| compound | space group | system | method | remark | result |
|---|---|---|---|---|---|
| GeBi2STe3 | R3m | - | r2SCAN+rVV10 | - | effective mass of electrons 1.44 m_e |
| trigonal In₄Ga₂P₅As | P3m1 | - | SCAN0 | - | theoretical smallest valence-to-conduction band gap at the same k-point 1.739 eV |
| Zr4CN3 | Pmmm | - | r2SCAN+SOC | - | average volume per atom 12.3 Å³/atom |
| Sn3PbSi2 | Imm2 | +1.2% biaxial strain in the (100) plane | HSE06 | - | mean density of states in a window of roughly ±0.2 eV centred on EF 0.033 states/eV per atom; ΔE vs. the undeformed cell 3.016 meV per atom; mean in-plane stress σ∥ (positive = tensile) 1.222 GPa |
| orthorhombic SrCaMg₄Al₂Sn₂ | Amm2 | - | BEEF-vdW | - | average volume per atom 26.4 Å³/atom |
| rhombohedral NiCoGe₂Si₂ | R3m | - | SevenNet-l3i5 (machine-learned potential) | - | compression modulus 137 GPa |
| stannite Cu₂HgSnSe₄ | I4̄2m | - | SevenNet-l3i5+D3(BJ) (machine-learned potential) | without LO-TO splitting | ω_max(Γ) 224 cm⁻¹ |
| tetragonal AgF (silver fluoride) | I4/mmm | in the unit cell of HgF | LDA | - | mean density of states in a window of roughly ±0.2 eV centred on EF 0.699 states/eV per atom; average Fermi velocity 1.378 10⁵ m/s |
| Cu3Au-type Pt₃In | - | - | HISS | - | mean density of states in a window of roughly ±0.2 eV centred on EF 0.545 states/eV per atom; average Fermi velocity 5.233 10⁵ m/s |
| BaSrAuAs | F-43m | - | MACE-MPA-0 (machine-learned potential) | - | compression modulus 32 GPa |
| monoclinic CdAlSiN₃ | P2₁ | (100) plane strained biaxially by +3% | WC | - | theoretical energy band gap 1.89 eV |
| Y2ScInN4 | P4/mmm | -1.5% biaxial strain in the (001) plane | vdW-DF3-opt1 | - | average volume per atom 13.0 Å³/atom |